Compound	System	Theory	Result
gaseous LuS	name: lutetium monosulfide	ωB97M-V//ωB97X-D3(BJ)	Lu 6s character of the added electron's orbital in the geometry-optimised anion 65 %; S 3p character of the added electron's orbital in the geometry-optimised anion 17 %; fraction of the relaxed anion's excess-electron orbital outside the occupied free-atom shells 13 %; √⟨r²⟩ of the excess-electron orbital at the anion's equilibrium structure 2.5 Å
gaseous LuBr2	name: lutetium dibromide	ωB97M-V//ωB97X-D3(BJ)	Lu 6s character of the added electron's orbital in the geometry-optimised anion 70 %; Lu 5d character of the added electron's orbital in the geometry-optimised anion 16 %; Br 4p character of the added electron's orbital in the geometry-optimised anion 4 %; fraction of the relaxed anion's excess-electron orbital outside the occupied free-atom shells 9 %; √⟨r²⟩ of the excess-electron orbital at the anion's equilibrium structure 2.3 Å
gaseous LuF2	name: lutetium difluoride	ωB97M-V//ωB97X-D3(BJ)	Lu 6s character of the added electron's orbital in the geometry-optimised anion 75 %; Lu 5d character of the added electron's orbital in the geometry-optimised anion 6 %; fraction of the relaxed anion's excess-electron orbital outside the occupied free-atom shells 16 %; √⟨r²⟩ of the excess-electron orbital at the anion's equilibrium structure 2.4 Å
gaseous LuOF	name: fluorooxolutetium	ωB97M-V//ωB97X-D3(BJ)	Lu 6s character of the added electron's orbital in the geometry-optimised anion 63 %; Lu 5d character of the added electron's orbital in the geometry-optimised anion 6 %; fraction of the relaxed anion's excess-electron orbital outside the occupied free-atom shells 27 %; √⟨r²⟩ of the excess-electron orbital at the anion's equilibrium structure 2.4 Å